When a (10-10)-oriented Ga3Co2RhZr3 surface (space group P-62m) (t_film = 6.0 Å) is calculated with r2SCAN, the work function is 3.75 eV. We ran r2SCAN on cobalt incorporated on the ruthenium sublattice (next to 11 Cu and 1 Ru) in Cu8Ru3 (space group C2/m) (1 of 9 replaced) and found that its density of states within about 0.4 eV of the Fermi level is 0.712 states/eV per atom, its spin polarisation near the Fermi level is -30.63 %, its net spin moment of the cell is 13.14 μB and its largest spin moment on one atom is 1.987 μB. We ran r2SCAN on a neutral Zr-on-Ti antisite in ZrTiAs2Te2 (space group Imm2) (30-atom cell, from the pure elements) and found that its defect formation energy is -0.68 eV. We ran LDA on a (11-20)-oriented Cu5AgCo surface (space group R3m) (t_film = 6.5 Å) (remark: doubtful) and found that its density of states within about 0.2 eV of the Fermi level is 0.596 states/eV per atom.